Computed values

DFT (PBEsol) run on orthorhombic ordered SrHf₀.₅Ti₀.₅O₃ (space group Amm2, orthorhombic), ε_biax = -2.4% in the (001) plane finished: avg. in-plane stress (+ = tension) = -8.430 GPa